DFT results

Crystal; Symmetry; System; Theory; Remark; Surface energy [J/m2]
(0001) Fe2Co2Ge surface; No. 166; slab thickness = 12.4 Å; r2SCAN+rVV10; doubtful: it includes the strain energy of another functional's geometry; 2.7
RuFeAl2; Fm-3m; (110) surface, 8.3 Å film; GGA-PBEsol; -; 2.3
(0001) Ba3CrN3 surface; No. 176; slab thickness = 8.1 Å; GGA-PBEsol; -; 0.6
(110) MgSc2In surface; No. 47; slab thickness = 7.7 Å; PET-OMat-S (machine-learned potential); -; 1.0
LaAuAgGe2; I-4m2; (100) surface, 4.4 Å film; PET-MAD-S 1.6 (machine-learned potential); -; 1.0
(110) Sc5Co surface; No. 12; slab thickness = 12.4 Å; GGA-PBEsol; -; 1.5
(101) Nb4MoGe3 surface; No. 140; slab thickness = 4.5 Å; GGA-PBEsol; -; 2.0
(111) Ba6Sr2Pd surface; No. 225; slab thickness = 7.2 Å; optB88-vdW; doubtful: it includes the strain energy of another functional's geometry; 0.3